Calculated properties

Q: What does r2SCAN give for the fcc Ir Σ3(112)[1-10] symmetric tilt GB with F solute (substituting for Ir, 2.76 solute atoms per nm²)?
A: The smallest distance between an fluorine atom and any iridium atom is 2.09 angstrom, the Bader-analysis charge state of the fluorine solute (negative = electrons gained) is -0.64 e and the expansion normal to the boundary relative to the clean boundary is -0.02 angstrom.